Simulation summary

3-atom Nb cluster on clean Si(100), p(2×2) asymmetric-dimer reconstruction, lowest total energy among the structures sampled, no cluster-surface reaction / rev-vdW-DF2 (remark: the same calculation in r2SCAN+rVV10 missed its lab check; may include a change of the surface itself; an atom lies within the surface; a much lower form may have been missed; rests on an intact structure that is metastable against reacting with the surface; the flat form isn't level) / excess energy per atom relative to the bulk metal: 0.91 eV